First-principles data

With PBEsol, we obtain for ZrMoCS (P-6m2) (P-6m2 order with 0% unlike pairs) an E_f of -0.85 eV per atom.
With WC, we obtain for Ga6P5As (Cm) (remark: doubtful: it includes the strain energy of another functional's geometry) an E_f of -0.25 eV per atom.
With PBEsol, we obtain for AuCNS (P63mc) an E_f of 0.45 eV per atom.
With LDA, we obtain for Na3Ca2Cl7 (I4/mmm) (remark: doubtful: it includes the strain energy of another functional's geometry) an E_f of -2.22 eV per atom.
Calculations on P2Se3 (P21/c) with PBE+D3(BJ) yield an E_f of 0.07 eV per atom.
Calculations on LiFe2OF5 (Pc) with PBE+U yield an E_f of -2.59 eV per atom.
With r²SCAN, we obtain for ordered Sn0.125Ge0.75Si0.125 (P3m1) an E_f of 0.05 eV per atom.
With optB88-vdW, we obtain for Lu2CdS4 thiospinel an E_f of -1.91 eV per atom.